[HSE06 + spin-orbit coupling] InP0.0625Sb0.9375/In0.5625Ga0.4375Sb on In0.625Ga0.375Sb(001): conduction band offset of the second layer with respect to the first layer = 0.0275 eV, valence band offset of the first layer with respect to the second layer = 0.0284 eV, calculated band gap Eg of the first layer = 0.0751 eV, calculated band gap Eg of the second layer = 0.131 eV
[HSE06 + spin-orbit coupling] GaAs0.75Sb0.25/In0.4375Al0.125Ga0.4375As on GaAs(001): conduction band offset of the second layer with respect to the first layer = -0.227 eV, valence band offset of the first layer with respect to the second layer = 0.288 eV, calculated band gap Eg of the first layer = 0.941 eV, calculated band gap Eg of the second layer = 1.00 eV
[r²SCAN] Ga2H3P3O9 [P63/m]: total magnetic moment per atom = 0.00 μB/atom
[r²SCAN+rVV10] TiSi2(010) (Cmcm)/ZnSb(100) (Pbca): d_min (film–substrate) = 2.51 Å, interfacial dipole = -1.22 eV
[HSE06 + spin-orbit coupling] Si/Si0.75Ge0.25 on Si(001): conduction band offset of the second layer with respect to the first layer = 0.0768 eV, valence band offset of the first layer with respect to the second layer = -0.263 eV, calculated band gap Eg of the first layer = 1.12 eV, calculated band gap Eg of the second layer = 0.936 eV; vs measured: the interface of Si with Si0.75Ge0.25: conduction band offset = 0 eV (in size, film, strained, on unstrained Si (y = 0), error 60 meV, in situ x-ray photoemission); the interface of Si0.75Ge0.25 with Si: valence band offset = 0.13 eV (Si0.75Ge0.25's edge is the higher)
[r²SCAN+rVV10] Ru(10-10) (P63/mmc)/NbRu(110) (P4/mmm), coincidence cell 2: work of separation = 5.61 J m-2, d_min (film–substrate) = 2.36 Å, work function difference (film minus the substrate) = 0.414 eV
[HSE06 + spin-orbit coupling] GaSb/Hg0.0625Zn0.9375Te heterojunction on GaSb(110) (remark: this method failed a lab check: barrier for electrons): conduction band offset of the second layer with respect to the first layer = 0.471 eV
[r²SCAN+rVV10] Pt(001)/Al2O3(01−12) (corundum type): interlayer distance at the interface = 2.05 Å
[r²SCAN+rVV10 with HSE06 band edges] InGaAs2(100) (P-4m2) [zincblende (110)]/MgTe2(110) (Pa-3) junction: valence band offset of the film with respect to the substrate = 0.407 eV, conduction band offset of the film with respect to the substrate = -0.776 eV
[r²SCAN] Pt contact to Cd2SeTe(110): interfacial energy σ = 0.428 J m-2
[r²SCAN+rVV10] NbRuSb(100) (F-43m)/BaTiO3(100) (P4mm): work of separation = 1.56 J m-2, d_min (film–substrate) = 1.94 Å, interfacial dipole = -0.0929 eV
[r²SCAN+rVV10] Au(111)/S-terminated 211 MAX-type Ti2SC(0001): work of separation = 1.07 J m-2, work of adhesion (capped at twice the metal surface energy) = 1.07 J m-2, contact angle θ = 97.3 degrees, interlayer distance at the interface = 2.57 Å
[r²SCAN] Ni5AcSi3 [Cmcm]: cell volume per atom = 14.3 Å³ per atom
[r²SCAN+rVV10] I4/mmm In(101) on C2/m TaSb2(10-1), fit 3: work of separation = 1.17 J m-2, d_min (film–substrate) = 2.90 Å, work function difference (film minus the substrate) = -1.02 eV
[r²SCAN+rVV10] RhTe(10-11) (P63/mmc)/TiSe2(0001) (P-3m1): work of separation = 0.388 J m-2, d_min (film–substrate) = 2.47 Å, work function difference (film minus the substrate) = -0.787 eV
[r²SCAN+rVV10] zinc-blende ZnSe [F-43m]: density = 5.34 g/cm3, decomposition energy (negative if stable) = -494 meV/atom, cohesive energy of the solid = 3.02 eV/atom; vs measured: density = 5.26 g/cm³ (300 K), cohesive energy = 2.58 eV per atom (bulk 3D crystal)